{"compound": "As4Se2S3", "space_group": "C2/c", "method": "r²SCAN+rVV10", "hole mass (along [10−1]) [m_e]": 0.33, "hole mass (at 8° from [101]) [m_e]": 1.1, "hole mass (along b) [m_e]": 5.4}
{"compound": "K3NS2O6·H2O", "space_group": "P-1", "method": "r2SCAN", "hole mass (along [101]) [m_e]": 9.1}
{"compound": "ordered RbBr0.25Cl0.75", "space_group": "Cmmm, No. 65", "method": "r²SCAN+rVV10", "hole mass (along c) [m_e]": 2.0, "hole mass (along a) [m_e]": 15}
{"compound": "C6H7N3", "space_group": "P2_1/c, No. 14", "method": "r²SCAN+rVV10", "hole mass (along b) [m_e]": 2.1, "hole mass (at 8° from the normal to the ab plane) [m_e]": 4.4, "hole mass (at 8° from a) [m_e]": 20}
{"compound": "RbMoF4", "space_group": "P2_1/c, No. 14", "method": "r²SCAN+U", "hole mass (normal to the bc plane) [m_e]": 24, "hole mass (along b) [m_e]": 28}
{"compound": "V(SO4)2", "space_group": "P1, No. 1", "method": "r²SCAN+U", "hole mass (at 3° from c) [m_e]": 20}
{"compound": "Ba2HfSe4", "space_group": "P2_1/m, No. 11", "method": "r²SCAN+rVV10", "hole mass (along b) [m_e]": 0.46, "hole mass (at 6° from [10−1]) [m_e]": 3.2, "hole mass (at 7° from [101]) [m_e]": 5.5}
{"compound": "Tl2W3MoO12", "space_group": "C2/m, No. 12", "method": "r²SCAN+U", "hole mass (at 10° from [10−1]) [m_e]": 0.95, "hole mass (at 25° from [101]) [m_e]": 2.0, "hole mass (along b) [m_e]": 2.2}
{"compound": "C16H12ClNOS", "space_group": "P-1", "method": "r²SCAN+rVV10", "hole mass (at 15° from a) [m_e]": 2.4, "hole mass (at 16° from the normal to the ab plane) [m_e]": 10, "hole mass (at 6° from the normal to the ac plane) [m_e]": 18}
{"compound": "Dy3CoGaS7", "space_group": "P6_3, No. 173", "method": "r2SCAN", "hole mass (in the ab plane) [m_e]": 10, "hole mass (along c) [m_e]": 2.4}
{"compound": "LaAg6F12", "space_group": "R-3, No. 148", "method": "r2SCAN", "hole mass (in the ab plane) [m_e]": 3.0, "hole mass (along c) [m_e]": 10}
{"compound": "ScPaTe4", "space_group": "C2/m, No. 12", "method": "r²SCAN+rVV10", "hole mass (at 17° from a) [m_e]": 0.38, "hole mass (along b) [m_e]": 0.69, "hole mass (at 17° from the normal to the ab plane) [m_e]": 5.3}
{"compound": "Mg14MnVO16", "space_group": "P4/mmm, No. 123", "method": "r²SCAN+U", "hole mass (along c) [m_e]": 33}
{"compound": "Ba2VN3", "space_group": "Cmce, No. 64", "method": "r2SCAN", "hole mass (along a) [m_e]": 1.5, "hole mass (along c) [m_e]": 2.1, "hole mass (along b) [m_e]": 2.2}
{"compound": "MnPS3", "space_group": "P2_1/c, No. 14", "method": "r2SCAN", "hole mass (along a) [m_e]": 2.2, "hole mass (along b) [m_e]": 2.6, "hole mass (normal to the ab plane) [m_e]": 15}
{"compound": "PaBr3", "space_group": "P-1, No. 2", "method": "r²SCAN+rVV10", "hole mass (along a) [m_e]": 1.4}
{"compound": "C15H26O3S", "space_group": "P1, No. 1", "method": "r²SCAN+rVV10", "hole mass (along [1−10]) [m_e]": 4.4, "hole mass (at 9° from [110]) [m_e]": 28}
{"compound": "C8H26Br6O4S4Te", "space_group": "P-1, No. 2", "method": "r²SCAN+rVV10", "hole mass (at 11° from [1−10]) [m_e]": 6.9, "hole mass (at 12° from the normal to the ab plane) [m_e]": 12, "hole mass (at 17° from [110]) [m_e]": 34}
{"compound": "Sr3SbP", "space_group": "Pnma", "method": "r²SCAN+rVV10", "hole mass (along b) [m_e]": 0.78, "hole mass (along a) [m_e]": 1.5, "hole mass (along c) [m_e]": 2.5}
{"compound": "Rb7O2Br3", "space_group": "I4/mmm", "method": "r²SCAN+rVV10", "hole mass (in the ab plane) [m_e]": 1.0}
{"compound": "NH4Al(BH4)4", "space_group": "Fddd, No. 70", "method": "r²SCAN+rVV10", "hole mass (along a) [m_e]": 2.4, "hole mass (along b) [m_e]": 4.5, "hole mass (along c) [m_e]": 10}
{"compound": "NaAc2InTe4", "space_group": "P2/m, No. 10", "method": "r²SCAN+rVV10", "hole mass (at 12° from the normal to the ab plane) [m_e]": 0.25, "hole mass (along b) [m_e]": 0.26, "hole mass (at 12° from a) [m_e]": 0.42}
{"compound": "NpBr4Cl2", "space_group": "P-1, No. 2", "method": "r²SCAN+rVV10", "hole mass (at 10° from the normal to the ac plane) [m_e]": 1.9, "hole mass (at 10° from [10−1]) [m_e]": 6.9, "hole mass (at 5° from [101]) [m_e]": 16}
{"compound": "Cs3Sm2AcTe6", "space_group": "C2/m", "method": "r²SCAN+rVV10", "hole mass (along a) [m_e]": 0.49, "hole mass (along b) [m_e]": 0.50, "hole mass (normal to the ab plane) [m_e]": 2.7}
{"compound": "K2SnCl4F2", "space_group": "C2/m, No. 12", "method": "r²SCAN+rVV10", "hole mass (at 4° from the normal to the ab plane) [m_e]": 1.1, "hole mass (along b) [m_e]": 1.4, "hole mass (at 4° from a) [m_e]": 12}
{"compound": "CaLaO2I", "space_group": "P2_1/m, No. 11", "method": "r²SCAN+rVV10", "hole mass (along b) [m_e]": 1.8, "hole mass (at 4° from the normal to the ab plane) [m_e]": 2.9, "hole mass (at 4° from a) [m_e]": 20}
{"compound": "SiCl3F", "space_group": "Pnma, No. 62", "method": "r²SCAN+rVV10", "hole mass (along b) [m_e]": 3.5, "hole mass (along c) [m_e]": 7.6, "hole mass (along a) [m_e]": 24}
{"compound": "C20H16Cd2N10O16", "space_group": "P-1, No. 2", "method": "r²SCAN+rVV10", "hole mass (at 10° from [011]) [m_e]": 13, "hole mass (at 5° from the normal to the bc plane) [m_e]": 41}
{"compound": "C15H15N3O3S", "space_group": "P-1", "method": "r²SCAN+rVV10", "hole mass (at 11° from b) [m_e]": 4.7, "hole mass (at 13° from the normal to the ab plane) [m_e]": 20}
{"compound": "C20H11NO2", "space_group": "C2/c", "method": "r²SCAN+rVV10", "hole mass (along b) [m_e]": 1.8, "hole mass (at 2° from [101]) [m_e]": 3.0, "hole mass (at 6° from [10−1]) [m_e]": 3.9}
{"compound": "CrO(PO4)", "space_group": "Pnma, No. 62", "method": "r²SCAN+U", "hole mass (along b) [m_e]": 1.7, "hole mass (along c) [m_e]": 8.0, "hole mass (along a) [m_e]": 44}
{"compound": "Ag(NH3)CN", "space_group": "Pbcm, No. 57", "method": "r²SCAN+rVV10", "hole mass (along c) [m_e]": 0.33, "hole mass (along b) [m_e]": 1.4, "hole mass (along a) [m_e]": 6.0}